r2SCAN run on Zn3(PO4)2 in P-1 finished: Young's modulus E = 109 GPa
r²SCAN+U run on Cu3FeRh4O9 in P-6m2 finished: Young's modulus E = 139 GPa